| compound | symmetry | case | theory | γ_surf [J m⁻²] |
|---|---|---|---|---|
| PoGa2Se4 | I4/m | (100) surface, 11.3 Å film | PET-MAD-S 1.6 (machine-learned potential) | 0.30 |
| intermetallic La4Ag3Sn(1 0 0) slab | #139 | 13.5 Å slab | DFT-PBEsol | 0.84 |